{"formula": "glassy 28.6Al₂O₃–57.1SnO₂–14.3In₂O₃ (mol%)", "xc": "r2SCAN+rVV10", "remark": "a learned potential made the glass", "300 K min. thermal conductivity (Cahill-Pohl) [W/m·K]": 1.1, "Cahill-Pohl minimum thermal conductivity at high temperature [W/m·K]": 1.3, "longitudinal elastic wave speed [km s⁻¹]": 5.91, "transverse elastic wave velocity [km s⁻¹]": 3.08}
{"formula": "amorphous Si50Li23Al15Sr12 oxide", "xc": "r2SCAN+rVV10", "remark": "a learned potential made the glass", "300 K min. thermal conductivity (Cahill-Pohl) [W/m·K]": 1.0, "Cahill-Pohl minimum thermal conductivity at high temperature [W/m·K]": 1.2, "longitudinal elastic wave speed [km s⁻¹]": 5.66, "transverse elastic wave velocity [km s⁻¹]": 3.20}
{"formula": "glassy 58.5Ta₂O₅–37.4ZrO₂–4.1Nb₂O₅ (mol%)", "xc": "r2SCAN+rVV10", "remark": "a learned potential made the glass", "300 K min. thermal conductivity (Cahill-Pohl) [W/m·K]": 0.77, "Cahill-Pohl minimum thermal conductivity at high temperature [W/m·K]": 0.83, "longitudinal elastic wave speed [km s⁻¹]": 4.07, "transverse elastic wave velocity [km s⁻¹]": 2.26}
{"formula": "glassy 55In₂O₃–45GeO₂ (mol%)", "xc": "r2SCAN+rVV10", "remark": "a learned potential made the glass", "300 K min. thermal conductivity (Cahill-Pohl) [W/m·K]": 0.88, "Cahill-Pohl minimum thermal conductivity at high temperature [W/m·K]": 0.98, "longitudinal elastic wave speed [km s⁻¹]": 4.86, "transverse elastic wave velocity [km s⁻¹]": 2.44}
{"formula": "glassy 45.2HfO₂–13Ta₂O₅–41.8TeO₂ (mol%)", "xc": "r2SCAN+rVV10", "remark": "a learned potential made the glass", "300 K min. thermal conductivity (Cahill-Pohl) [W/m·K]": 0.74, "Cahill-Pohl minimum thermal conductivity at high temperature [W/m·K]": 0.79, "longitudinal elastic wave speed [km s⁻¹]": 3.91, "transverse elastic wave velocity [km s⁻¹]": 2.19}
{"formula": "glassy Ge₄₅Te₅₅", "xc": "r2SCAN+rVV10", "remark": "a learned potential made the glass; its conductivities tend to be high", "300 K min. thermal conductivity (Cahill-Pohl) [W/m·K]": 0.30, "Cahill-Pohl minimum thermal conductivity at high temperature [W/m·K]": 0.30, "longitudinal elastic wave speed [km s⁻¹]": 2.54, "transverse elastic wave velocity [km s⁻¹]": 1.39}
{"formula": "amorphous Ge16Se62Te22", "xc": "r2SCAN+rVV10", "remark": "a learned potential made the glass; its conductivities tend to be high", "300 K min. thermal conductivity (Cahill-Pohl) [W/m·K]": 0.24, "Cahill-Pohl minimum thermal conductivity at high temperature [W/m·K]": 0.24, "longitudinal elastic wave speed [km s⁻¹]": 2.09, "transverse elastic wave velocity [km s⁻¹]": 1.14}
{"formula": "glassy 65.6ZnO–31.8SnO₂–2.6Ga₂O₃ (mol%)", "xc": "r2SCAN+rVV10", "remark": "a learned potential made the glass", "300 K min. thermal conductivity (Cahill-Pohl) [W/m·K]": 0.98, "Cahill-Pohl minimum thermal conductivity at high temperature [W/m·K]": 1.1, "longitudinal elastic wave speed [km s⁻¹]": 5.30, "transverse elastic wave velocity [km s⁻¹]": 2.63}
{"formula": "glassy 71HfO₂–29Sc₂O₃ (mol%)", "xc": "r2SCAN+rVV10", "remark": "a learned potential made the glass", "300 K min. thermal conductivity (Cahill-Pohl) [W/m·K]": 1.0, "Cahill-Pohl minimum thermal conductivity at high temperature [W/m·K]": 1.2, "longitudinal elastic wave speed [km s⁻¹]": 5.43, "transverse elastic wave velocity [km s⁻¹]": 2.86}
{"formula": "glassy 52.6SnO₂–16.7Al₂O₃–11.5In₂O₃–19.2ZnO (mol%)", "xc": "r2SCAN+rVV10", "remark": "a learned potential made the glass", "300 K min. thermal conductivity (Cahill-Pohl) [W/m·K]": 1.0, "Cahill-Pohl minimum thermal conductivity at high temperature [W/m·K]": 1.2, "longitudinal elastic wave speed [km s⁻¹]": 5.51, "transverse elastic wave velocity [km s⁻¹]": 2.87}
{"formula": "glassy Hf₀.₆₁Si₀.₂₄Zr₀.₁₅O₁.₃₈₁N₀.₄₁₃", "xc": "r2SCAN+rVV10", "remark": "a learned potential made the glass", "300 K min. thermal conductivity (Cahill-Pohl) [W/m·K]": 0.94, "Cahill-Pohl minimum thermal conductivity at high temperature [W/m·K]": 1.0, "longitudinal elastic wave speed [km s⁻¹]": 4.93, "transverse elastic wave velocity [km s⁻¹]": 2.62}
{"formula": "glassy 43.8SnO₂–18.3In₂O₃–27.2SiO₂–10.7HfO₂ (mol%)", "xc": "r2SCAN+rVV10", "remark": "a learned potential made the glass", "300 K min. thermal conductivity (Cahill-Pohl) [W/m·K]": 0.94, "Cahill-Pohl minimum thermal conductivity at high temperature [W/m·K]": 1.1, "longitudinal elastic wave speed [km s⁻¹]": 5.08, "transverse elastic wave velocity [km s⁻¹]": 2.66}
{"formula": "amorphous Zr85La15 oxynitride with 20% N", "xc": "r2SCAN+rVV10", "remark": "a learned potential made the glass", "300 K min. thermal conductivity (Cahill-Pohl) [W/m·K]": 1.0, "Cahill-Pohl minimum thermal conductivity at high temperature [W/m·K]": 1.1, "longitudinal elastic wave speed [km s⁻¹]": 5.64, "transverse elastic wave velocity [km s⁻¹]": 2.99}
{"formula": "glassy 35.1Al₂O₃–64.9SiO₂ (mol%)", "xc": "r2SCAN+rVV10", "remark": "a learned potential made the glass", "300 K min. thermal conductivity (Cahill-Pohl) [W/m·K]": 1.2, "Cahill-Pohl minimum thermal conductivity at high temperature [W/m·K]": 1.4, "longitudinal elastic wave speed [km s⁻¹]": 6.55, "transverse elastic wave velocity [km s⁻¹]": 3.76}
{"formula": "glassy Sb₂₅Ag₅Se₅₀Te₂₀", "xc": "r2SCAN+rVV10", "remark": "a learned potential made the glass; its conductivities tend to be high", "300 K min. thermal conductivity (Cahill-Pohl) [W/m·K]": 0.26, "Cahill-Pohl minimum thermal conductivity at high temperature [W/m·K]": 0.27, "longitudinal elastic wave speed [km s⁻¹]": 2.29, "transverse elastic wave velocity [km s⁻¹]": 1.21}
{"formula": "glassy 36.1Al₂O₃–49GeO₂–15SrO (mol%)", "xc": "r2SCAN+rVV10", "remark": "a learned potential made the glass", "300 K min. thermal conductivity (Cahill-Pohl) [W/m·K]": 1.1, "Cahill-Pohl minimum thermal conductivity at high temperature [W/m·K]": 1.2, "longitudinal elastic wave speed [km s⁻¹]": 5.67, "transverse elastic wave velocity [km s⁻¹]": 3.16}
{"formula": "glassy Ge₄₀S₃₂Se₂₈", "xc": "r2SCAN+rVV10", "remark": "a learned potential made the glass; its conductivities tend to be high", "300 K min. thermal conductivity (Cahill-Pohl) [W/m·K]": 0.37, "Cahill-Pohl minimum thermal conductivity at high temperature [W/m·K]": 0.38, "longitudinal elastic wave speed [km s⁻¹]": 2.83, "transverse elastic wave velocity [km s⁻¹]": 1.58}
{"formula": "glassy 40.5Al₂O₃–41.3HfO₂–18.3Y₂O₃ (mol%)", "xc": "r2SCAN+rVV10", "remark": "a learned potential made the glass", "300 K min. thermal conductivity (Cahill-Pohl) [W/m·K]": 1.1, "Cahill-Pohl minimum thermal conductivity at high temperature [W/m·K]": 1.2, "longitudinal elastic wave speed [km s⁻¹]": 5.54, "transverse elastic wave velocity [km s⁻¹]": 2.98}
{"formula": "glassy 14.8Ga₂O₃–14.2La₂O₃–71TeO₂ (mol%)", "xc": "r2SCAN+rVV10", "remark": "a learned potential made the glass", "300 K min. thermal conductivity (Cahill-Pohl) [W/m·K]": 0.62, "Cahill-Pohl minimum thermal conductivity at high temperature [W/m·K]": 0.65, "longitudinal elastic wave speed [km s⁻¹]": 3.48, "transverse elastic wave velocity [km s⁻¹]": 1.91}
{"formula": "amorphous Ga50In31W19 oxide", "xc": "r2SCAN+rVV10", "remark": "a learned potential made the glass", "300 K min. thermal conductivity (Cahill-Pohl) [W/m·K]": 0.83, "Cahill-Pohl minimum thermal conductivity at high temperature [W/m·K]": 0.91, "longitudinal elastic wave speed [km s⁻¹]": 4.57, "transverse elastic wave velocity [km s⁻¹]": 2.29}
{"formula": "glassy Ge₄₄Sb₁₇Se₃₉", "xc": "r2SCAN+rVV10", "remark": "a learned potential made the glass; its conductivities tend to be high", "300 K min. thermal conductivity (Cahill-Pohl) [W/m·K]": 0.38, "Cahill-Pohl minimum thermal conductivity at high temperature [W/m·K]": 0.39, "longitudinal elastic wave speed [km s⁻¹]": 2.99, "transverse elastic wave velocity [km s⁻¹]": 1.67}
{"formula": "glassy Si₄₃N₂₇C₂₁H₉ (mass density 2.429 g cm⁻³)", "xc": "r2SCAN+rVV10", "remark": "a learned potential made the glass", "300 K min. thermal conductivity (Cahill-Pohl) [W/m·K]": 1.5, "Cahill-Pohl minimum thermal conductivity at high temperature [W/m·K]": 2.1, "longitudinal elastic wave speed [km s⁻¹]": 9.20, "transverse elastic wave velocity [km s⁻¹]": 5.69}
{"formula": "glassy Ge₁₉Te₄₄S₃₇", "xc": "r2SCAN+rVV10", "remark": "a learned potential made the glass; the alloy has partly unmixed; its conductivities tend to be high", "300 K min. thermal conductivity (Cahill-Pohl) [W/m·K]": 0.27, "Cahill-Pohl minimum thermal conductivity at high temperature [W/m·K]": 0.27, "longitudinal elastic wave speed [km s⁻¹]": 2.32, "transverse elastic wave velocity [km s⁻¹]": 1.27}
{"formula": "glassy 85.1SnO₂–6.4In₂O₃–8.5WO₃ (mol%)", "xc": "r2SCAN+rVV10", "remark": "a learned potential made the glass", "300 K min. thermal conductivity (Cahill-Pohl) [W/m·K]": 0.93, "Cahill-Pohl minimum thermal conductivity at high temperature [W/m·K]": 1.0, "longitudinal elastic wave speed [km s⁻¹]": 5.04, "transverse elastic wave velocity [km s⁻¹]": 2.60}